Simulation summary

interstitial O atom at the (211) twin interface of WSi2 (C11b), most stable interstitial site, one solute atom per 0.85 nm² / r²SCAN (remark: not checked against measurements) / segregation energy referenced to an interstitial site in bulk WSi2 (negative values favor segregation): -2.28 eV